First-principles data

r2SCAN with semicore states gives an In atom (bonded to 5 O at 2.02 to 2.22 Å) in InGaZnO4 in a low-density amorphous state at 4.75 g/cm³ (quenched sample no. 7, free of defects) (remark: such values missed their lab check, which had only other elements; a learned potential made the glass) a ¹¹⁵In NMR quadrupolar coupling parameter C_Q of -222 MHz.